First-principles data

Crystal & Symmetry & Case & observed & Theory & Result \\
\hline
InAl$_3$P$_3$Sb & R3m & - & - & HSE06 & lattice parameter a 4.063 angstrom; c 39.97 angstrom; ρ 3.579 g cm⁻³; average nearest-neighbor distance 2.431 angstrom; minimum distance between any two atoms 2.359 angstrom \\
Mg$_2$YAg & F$\bar{4}$3m & - & - & r2SCAN & lattice parameter a 7.086 angstrom; ρ 4.580 g cm⁻³; average nearest-neighbor distance 3.069 angstrom; minimum distance between any two atoms 3.069 angstrom \\
GeO$_2$ & Pnma & - & GeO2 (phase not stated): density 4.228 g/cm³ (298 K) & HSE06 & lattice parameter a 5.150 angstrom; b 3.738 angstrom; c 8.011 angstrom; ρ 4.506 g cm⁻³; average nearest-neighbor distance 1.767 angstrom; minimum distance between any two atoms 1.736 angstrom \\
Mo$_{12}$PtAg$_2$Al & P2/m & - & - & r2SCAN & lattice parameter a 7.063 angstrom; b 4.986 angstrom; c 7.065 angstrom \\
In$_5$AlP$_6$ & C2 & Ge incorporated on the P sublattice (site 3 of 3), 1 in 18 & - & r2SCAN & lattice parameter a 13.06 angstrom; b 5.831 angstrom; c 8.283 angstrom; mean dopant-site bond length (CN = 4) 2.560 angstrom; ΔV$_{atom}$/V$_{atom}$ 0.715 % \\
PbSnCdSe$_3$ & C2 & - & - & HSE06 & lattice parameter a 7.356 angstrom; b 12.61 angstrom; c 4.193 angstrom; ρ 7.013 g cm⁻³; average nearest-neighbor distance 2.879 angstrom; average distance between Cd and its 6 nearest neighbours 2.903 angstrom \\
Nb$_3$S$_4$ & P$\bar{3}$m1 & Zr incorporated on the Nb sublattice (site 1 of 2), 1 in 12 & - & r2SCAN+D3(BJ) & lattice parameter a 3.294 angstrom; c 12.71 angstrom; mean dopant-site bond length (CN = 6) 2.563 angstrom; ΔV$_{atom}$/V$_{atom}$ 0.864 % \\
4H-NbSe$_2$ & - & As incorporated on the Se sublattice (site 4 of 4), 1 in 24 & - & r2SCAN+D3(BJ) & lattice parameter a 3.464 angstrom; c 25.07 angstrom; mean dopant-site bond length (CN = 3) 2.564 angstrom; ΔV$_{atom}$/V$_{atom}$ -0.270 % \\
IrSnTe$_4$ & C2/m & - & - & PBEsol & lattice parameter a 12.93 angstrom; b 4.080 angstrom; c 7.231 angstrom; ρ 8.376 g cm⁻³; average nearest-neighbor distance 2.709 angstrom; angle between the a and c axes of the conventional cell 121.4 ° \\
kesterite Cu$_2$ZnSnSe$_4$ & I$\bar{4}$ & Te incorporated on the Sn sublattice, 1 in 4 & - & r2SCAN & lattice parameter a 5.728 angstrom; c 11.39 angstrom; mean dopant-site bond length (CN = 4) 2.745 angstrom; ΔV$_{atom}$/V$_{atom}$ 1.106 % \\
Y$_3$ZnN & Cmcm & - & - & r2SCAN & lattice parameter a 3.574 angstrom; b 12.67 angstrom; c 9.478 angstrom; ρ 5.357 g cm⁻³; average nearest-neighbor distance 2.561 angstrom; minimum distance between any two atoms 2.433 angstrom \\
Mn$_5$ZnGa$_4$ & P4/mmm & Ge incorporated on the Ga sublattice (site 1 of 2), 12.5% Ge & - & PBEsol & lattice parameter a 2.674 angstrom; c 17.79 angstrom; mean dopant-site bond length (CN = 12) 2.617 angstrom; ΔV$_{atom}$/V$_{atom}$ 0.205 % \\
NbPd & P4/mmm & - & - & r2SCAN & lattice parameter a 2.799 angstrom; c 4.110 angstrom; ρ 10.28 g cm⁻³; average nearest-neighbor distance 2.799 angstrom; minimum distance between any two atoms 2.799 angstrom \\
Pd2AgCuIn & R3m & - & - & r2SCAN & lattice parameter a 2.926 angstrom; c 32.66 angstrom; ρ 10.27 g cm⁻³; average nearest-neighbor distance 2.729 angstrom; minimum distance between any two atoms 2.682 angstrom \\
Cu$_3$FeSe$_4$ & P$\bar{4}$3m & - & - & PBEsol & lattice parameter a 5.439 angstrom \\
Nb4TaIr11 & P4/mmm & middle pair & - & r2SCAN & lattice parameter a 7.883 angstrom; c 7.772 angstrom; closest separation of the Ta atom pair 3.886 angstrom \\